compound & case & theory & length of the new Si-P bond in the product [Å] & length of the new H-In bond in the product [Å] \\
\hline
clean InP(001)-(2×4) with surface heterodimers & reaction SiH4(g) → SiH3* + H* (dissociative adsorption; SiH3 goes to the P atom and H to the In atom) at the two atoms of one dimer (bare In and bare P), surface supercell of 2.77 nm² & r2SCAN+rVV10 & 2.23 & 1.73 \\